DFT results

tetragonal Ca2O6SnZr (space group P4/mmm) was studied in PBE, where its mean atomic volume equals 14 Å^3/atom.